Calculated properties

Compound & Space group & Functional & Optimally tuned short-range exact-exchange fraction [%] & Spatial spread of the Wannier orbital on which the hybrid functional is tuned [Å²] \\
\hline
Cu4TiS4 & I-42m & an optimally tuned hybrid (PBE-based) & 21.6 & 3.05 \\